Computed values

The F<sub>O</sub>-Hf<sub>Ge</sub> complex in alpha-quartz GeO<sub>2</sub> (defect charge 0, electron spin 1/2, point symmetry ~C1) was studied in HSE06 (remark: this charge is never the stable one), where its net spin on all the F atoms equals 0.11 electrons, its net spin on all the Ge atoms equals 0.48 electrons, its net spin on all the Hf atoms equals 0.05 electrons and its net spin on all the O atoms equals 0.36 electrons.
The F<sub>O</sub>-Si<sub>La</sub> complex in hexagonal La<sub>2</sub>O<sub>3</sub> (No. 164) (+1 charge state, spin-1/2, at the O site with 6 La neighbors at an average distance of 2.73 Å, near-C1 symmetry) was studied in DD-PBE0 on HSE06 geometries (remark: this charge is never the stable one; the cell is far too small for this state), where its net spin on all the F atoms equals 0.00 electrons, its net spin on all the La atoms equals 0.55 electrons, its net spin on all the O atoms equals 0.45 electrons and its net spin on all the Si atoms equals 0.00 electrons.
Within PBEsol on HSE06 geometries, the F<sub>O</sub>-Ti<sub>Zr</sub> complex in monoclinic ZrO<sub>2</sub> (charge state -1, S = 1, O site with 3 Zr neighbors at 2.09 Å on average, approximate C1 symmetry) is found to have a net spin on all the F atoms of 0.02 electrons, a net spin on all the O atoms of 0.31 electrons, a net spin on all the Ti atoms of 1.33 electrons and a net spin on all the Zr atoms of 0.34 electrons.
The Fe<sub>Ga</sub>-F<sub>i</sub> complex in GaN (net charge -1, electron spin 5/2, roughly Cs local symmetry) was studied in HSE06, where its net spin on all the F atoms equals 0.07 electrons, its net spin on all the Fe atoms equals 4.16 electrons, its net spin on all the Ga atoms equals 0.08 electrons and its net spin on all the N atoms equals 0.69 electrons.